Computed values

crystal & case & functional & remark & result \\
\hline
hydrogen interstitial (H_i) in amorphous In-Hf oxide with In:Hf = 5:1 & mean over samples & HISS + transition-state theory with r2SCAN prefactors & a learned potential made the glass; the activation energy is too high, to judge by measurements on In-Ga-Zn oxides & activation energy of the defect diffusion coefficient, charge +1, 100–400 °C 1.39 eV \\
O-site vacancy in 5:1 Ga:Zn amorphous oxide (cation atomic ratio) & model 5 (174 atoms/cell) & HISS + transition-state theory with r2SCAN prefactors & a learned potential made the glass; not checked against measurements; corrected for the glass's own relaxation & activation energy of the defect diffusion coefficient, charge +2, 100–400 °C 1.43 eV; log10 of the pre-exponential factor of the diffusion coefficient in cm²/s, q = +2, from 100 to 400 °C -2.0 \\